First-principles data

compound  space group  system  functional  result
GaBAs2  No. 160  biaxially strained by +0.5% in the (10-10) plane  mBEEF  atomic volume 18.2 Å³/atom
MgHgZn3Se5  No. 160  fixed MgHgZn3S5 cell  r2SCAN  mean nearest-neighbour distance 2.372 Å; average nearest-neighbor distance at the 4-coordinate Se site 2.407 Å
TiWGe2Si2  No. 5  -  PBEsol  lowest optical phonon frequency at Γ (imaginary shown as negative) 117.8 cm⁻¹; λ 0.440; electronic mean free path at room temperature 5.210 nm
InAl3As3P  No. 6  -  AFQMC  atomization energy per atom 3.784 eV per atom
MgMoN2  P63/mmc  +2% biaxial strain in the (0001) plane  optB88-vdW  ΔE vs. the undeformed cell 15.39 meV atom⁻¹; average in-plane stress (tensile positive) 12.03 GPa
BaMgAuAg  No. 160  -  r2SCAN  formation enthalpy -0.48 eV per atom
C2BiO3  No. 12  biaxially strained by -0.8% in the (100) plane  GW (G0W0 from r2SCAN)  calculated band-gap energy 4.12 eV
InAsSSe3  P1  -  PET-MAD-S 1.6 (machine-learned potential)  formation enthalpy -0.29 eV per atom